At the HSE06 hybrid DFT level, MnHP2O7 (space group P21/c) shows a computed band gap of 3.76 eV.
At the r2SCAN meta-GGA level, Sc2ZnGe2 (space group P4/mbm, tetragonal) shows a Bader volume averaged over Sc sites of 11.9 Å³, a Bader volume averaged over Zn sites of 19.3 Å³ and a Bader volume averaged over Ge sites of 23.7 Å³.
According to r2SCAN shifted to the HSE06 gap, MnWN2 (space group Pbcm, orthorhombic) has a n (E ∥ a, λ = 589 nm) of 4.79, a b-axis refractive index at 589 nm of 4.48 and a refractive index n in the crystallographic c direction at λ = 589 nm of 4.35.
At the r2SCAN meta-GGA level, YCo2Sn2 (space group P21/m, monoclinic) shows an Y 4d PDOS at EF (states/eV/Y atom) of 0.51, a Co 3d PDOS at EF (states/eV/Co atom) of 0.92, a Sn 5s PDOS at EF (states/eV/Sn atom) of 0.033 and a Sn 5p PDOS at EF (states/eV/Sn atom) of 0.23.